Simulation summary

Crystal; Symmetry; Case; Method; Remark; Result
Nb4V2Si5; Ibam; r2SCAN structure, axes c < a < b; LAK + Boltzmann transport with a constant mean free path; "the same calculation in r2SCAN missed its lab check; a component's sign depends on the scattering that is assumed"; "ordinary low-field Hall coefficient R_H for B ∥ a at 295 K (negative for electrons) -2.48 ×10⁻¹⁰ m³/C; ordinary low-field Hall coefficient R_H for B ∥ b at 295 K (negative for electrons) -2.54 ×10⁻¹⁰ m³/C; ordinary Hall resistivity per unit field ρ_H/B at 295 K for weak B along c (negative for electron-like conduction) 0.859 ×10⁻¹⁰ m³/C; directionally averaged low-field Hall coefficient R_0 at T = 295 K -1.39 ×10⁻¹⁰ m³/C"
AuBiPb2S3Te2; Pmmn; r2SCAN structure, axes a < c < b; r2SCAN + Boltzmann transport with a constant relaxation time; "this method missed its lab check on Hall coefficients for a constant mean free path; without dispersion, so weakly bound layers or chains may lie too far apart; so anisotropic that a polycrystal's value can lie far from the mean; numerically unsure, as it hardly conducts in one direction"; "ordinary low-field Hall coefficient R_H for B ∥ a at 295 K (negative for electrons) 1.75 ×10⁻¹⁰ m³/C; ordinary low-field Hall coefficient R_H for B ∥ b at 295 K (negative for electrons) 3.73 ×10⁻¹⁰ m³/C; ordinary Hall resistivity per unit field ρ_H/B at 295 K for weak B along c (negative for electron-like conduction) -34.7 ×10⁻¹⁰ m³/C; directionally averaged low-field Hall coefficient R_0 at T = 295 K -9.72 ×10⁻¹⁰ m³/C"
B2Ir2Sr; Fddd; r2SCAN structure, axes a < b < c; HSE06 + Boltzmann transport with a constant mean free path; "the same calculation in r2SCAN missed its lab check; the mean Hall coefficient's sign depends on the scattering that is assumed; so anisotropic that a polycrystal's value can lie far from the mean"; "ordinary low-field Hall coefficient R_H for B ∥ a at 295 K (negative for electrons) 28.3 ×10⁻¹⁰ m³/C; ordinary low-field Hall coefficient R_H for B ∥ b at 295 K (negative for electrons) 10.1 ×10⁻¹⁰ m³/C; ordinary Hall resistivity per unit field ρ_H/B at 295 K for weak B along c (negative for electron-like conduction) -16.7 ×10⁻¹⁰ m³/C; directionally averaged low-field Hall coefficient R_0 at T = 295 K 7.25 ×10⁻¹⁰ m³/C"
β-ditantalum hydride; -; r2SCAN structure, axes a < b < c; HSE06 + Boltzmann transport with a constant mean free path; the same calculation in r2SCAN missed its lab check; "ordinary low-field Hall coefficient R_H for B ∥ a at 295 K (negative for electrons) 2.98 ×10⁻¹⁰ m³/C; ordinary low-field Hall coefficient R_H for B ∥ b at 295 K (negative for electrons) 1.54 ×10⁻¹⁰ m³/C; ordinary Hall resistivity per unit field ρ_H/B at 295 K for weak B along c (negative for electron-like conduction) 0.906 ×10⁻¹⁰ m³/C; directionally averaged low-field Hall coefficient R_0 at T = 295 K 1.81 ×10⁻¹⁰ m³/C"
Ni2TaTe2; Pnma; r2SCAN structure, axes b < a < c; HSE06 + Boltzmann transport with a constant relaxation time; "the same calculation in r2SCAN missed its lab check on Hall coefficients for a constant mean free path; without dispersion, so weakly bound layers or chains may lie too far apart; the mean Hall coefficient's sign depends on the scattering that is assumed; so anisotropic that a polycrystal's value can lie far from the mean; numerically unsure, as it hardly conducts in one direction"; "ordinary low-field Hall coefficient R_H for B ∥ a at 295 K (negative for electrons) 1.45 ×10⁻¹⁰ m³/C; ordinary low-field Hall coefficient R_H for B ∥ b at 295 K (negative for electrons) -5.79 ×10⁻¹⁰ m³/C; ordinary Hall resistivity per unit field ρ_H/B at 295 K for weak B along c (negative for electron-like conduction) 6.44 ×10⁻¹⁰ m³/C; directionally averaged low-field Hall coefficient R_0 at T = 295 K 0.699 ×10⁻¹⁰ m³/C"
Ni2P4Sr; Fddd; r2SCAN structure, axes a < b < c; PBEsol + Boltzmann transport with a constant mean free path; the same calculation in r2SCAN missed its lab check; "ordinary low-field Hall coefficient R_H for B ∥ a at 295 K (negative for electrons) 1.01 ×10⁻¹⁰ m³/C; ordinary low-field Hall coefficient R_H for B ∥ b at 295 K (negative for electrons) -2.93 ×10⁻¹⁰ m³/C; ordinary Hall resistivity per unit field ρ_H/B at 295 K for weak B along c (negative for electron-like conduction) -0.374 ×10⁻¹⁰ m³/C; directionally averaged low-field Hall coefficient R_0 at T = 295 K -0.763 ×10⁻¹⁰ m³/C"
B6Ni12Y; R-3m; r2SCAN structure; LAK + Boltzmann transport with a constant relaxation time; the same calculation in r2SCAN missed its lab check on Hall coefficients for a constant mean free path; "ordinary low-field Hall coefficient R_H for B ∥ a at 295 K (negative for electrons) -0.906 ×10⁻¹⁰ m³/C; ordinary Hall resistivity per unit field ρ_H/B at 295 K for weak B along c (negative for electron-like conduction) 1.55 ×10⁻¹⁰ m³/C; directionally averaged low-field Hall coefficient R_0 at T = 295 K -0.089 ×10⁻¹⁰ m³/C"
In4LaNi; Cmcm; r2SCAN structure, axes a < c < b; LAK + Boltzmann transport with a constant relaxation time; "the same calculation in r2SCAN missed its lab check on Hall coefficients for a constant mean free path; a component's sign depends on the scattering that is assumed"; "ordinary low-field Hall coefficient R_H for B ∥ a at 295 K (negative for electrons) 1.25 ×10⁻¹⁰ m³/C; ordinary low-field Hall coefficient R_H for B ∥ b at 295 K (negative for electrons) 2.18 ×10⁻¹⁰ m³/C; ordinary Hall resistivity per unit field ρ_H/B at 295 K for weak B along c (negative for electron-like conduction) 3.08 ×10⁻¹⁰ m³/C; directionally averaged low-field Hall coefficient R_0 at T = 295 K 2.17 ×10⁻¹⁰ m³/C"
dinickel boride (Ni2B); I4/mcm; r2SCAN structure; HSE06 + Boltzmann transport with a constant relaxation time; the same calculation in r2SCAN missed its lab check on Hall coefficients for a constant mean free path; "ordinary low-field Hall coefficient R_H for B ∥ a at 295 K (negative for electrons) 0.514 ×10⁻¹⁰ m³/C; ordinary Hall resistivity per unit field ρ_H/B at 295 K for weak B along c (negative for electron-like conduction) -0.228 ×10⁻¹⁰ m³/C; directionally averaged low-field Hall coefficient R_0 at T = 295 K 0.266 ×10⁻¹⁰ m³/C"
ruthenium diboride (RuB2); Pmmn; r2SCAN structure, axes a < c < b; HSE06 + Boltzmann transport with a constant relaxation time; "the same calculation in r2SCAN missed its lab check on Hall coefficients for a constant mean free path; a component's sign depends on the scattering that is assumed"; "ordinary low-field Hall coefficient R_H for B ∥ a at 295 K (negative for electrons) -0.742 ×10⁻¹⁰ m³/C; ordinary low-field Hall coefficient R_H for B ∥ b at 295 K (negative for electrons) 2.88 ×10⁻¹⁰ m³/C; ordinary Hall resistivity per unit field ρ_H/B at 295 K for weak B along c (negative for electron-like conduction) 8.26 ×10⁻¹⁰ m³/C; directionally averaged low-field Hall coefficient R_0 at T = 295 K 3.47 ×10⁻¹⁰ m³/C"
Ti2ReB2; P4/mbm; r2SCAN structure; r2SCAN + spin-orbit coupling + Boltzmann transport with a constant mean free path; "the same calculation in r2SCAN missed its lab check; a component's sign depends on the scattering that is assumed; so anisotropic that a polycrystal's value can lie far from the mean"; "ordinary low-field Hall coefficient R_H for B ∥ a at 295 K (negative for electrons) 0.246 ×10⁻¹⁰ m³/C; ordinary Hall resistivity per unit field ρ_H/B at 295 K for weak B along c (negative for electron-like conduction) 5.46 ×10⁻¹⁰ m³/C; directionally averaged low-field Hall coefficient R_0 at T = 295 K 1.98 ×10⁻¹⁰ m³/C"
AuCaSn; Imm2; r2SCAN structure, axes a < b < c; PBEsol + Boltzmann transport with a constant relaxation time; "the same calculation in r2SCAN missed its lab check on Hall coefficients for a constant mean free path; a component's sign depends on the scattering that is assumed; so anisotropic that a polycrystal's value can lie far from the mean"; "ordinary low-field Hall coefficient R_H for B ∥ a at 295 K (negative for electrons) 2.57 ×10⁻¹⁰ m³/C; ordinary low-field Hall coefficient R_H for B ∥ b at 295 K (negative for electrons) 26.9 ×10⁻¹⁰ m³/C; ordinary Hall resistivity per unit field ρ_H/B at 295 K for weak B along c (negative for electron-like conduction) 1.64 ×10⁻¹⁰ m³/C; directionally averaged low-field Hall coefficient R_0 at T = 295 K 10.4 ×10⁻¹⁰ m³/C"
Au2GaMg; P63/mmc; r2SCAN structure; LAK + Boltzmann transport with a constant relaxation time; "the same calculation in r2SCAN missed its lab check on Hall coefficients for a constant mean free path; so anisotropic that a polycrystal's value can lie far from the mean"; "ordinary low-field Hall coefficient R_H for B ∥ a at 295 K (negative for electrons) 3.22 ×10⁻¹⁰ m³/C; ordinary Hall resistivity per unit field ρ_H/B at 295 K for weak B along c (negative for electron-like conduction) 0.403 ×10⁻¹⁰ m³/C; directionally averaged low-field Hall coefficient R_0 at T = 295 K 2.28 ×10⁻¹⁰ m³/C"
Au2Be; I4/mmm; r2SCAN structure; HSE06 + Boltzmann transport with a constant mean free path; "the same calculation in r2SCAN missed its lab check; the mean Hall coefficient's sign depends on the scattering that is assumed"; "ordinary low-field Hall coefficient R_H for B ∥ a at 295 K (negative for electrons) -0.379 ×10⁻¹⁰ m³/C; ordinary Hall resistivity per unit field ρ_H/B at 295 K for weak B along c (negative for electron-like conduction) 0.403 ×10⁻¹⁰ m³/C; directionally averaged low-field Hall coefficient R_0 at T = 295 K -0.119 ×10⁻¹⁰ m³/C"
GaLiMg2; Fm-3m; -; RPBE + Boltzmann transport with electron-phonon scattering; the same calculation in r2SCAN missed its lab check on Hall coefficients for a constant mean free path; "ordinary Hall effect (OHE) coefficient at 295 K (weak field, negative for electrons) 3.09 ×10⁻¹⁰ m³/C; μ_Hall (T = 295 K, e-ph scattering only) 13 cm²/(V s)"
Ca5CdCu2; I4/mcm; r2SCAN structure; PBEsol + Boltzmann transport with a constant mean free path; "the same calculation in r2SCAN missed its lab check; a component's sign depends on the scattering that is assumed"; "ordinary low-field Hall coefficient R_H for B ∥ a at 295 K (negative for electrons) -0.264 ×10⁻¹⁰ m³/C; ordinary Hall resistivity per unit field ρ_H/B at 295 K for weak B along c (negative for electron-like conduction) 0.290 ×10⁻¹⁰ m³/C; directionally averaged low-field Hall coefficient R_0 at T = 295 K -0.079 ×10⁻¹⁰ m³/C"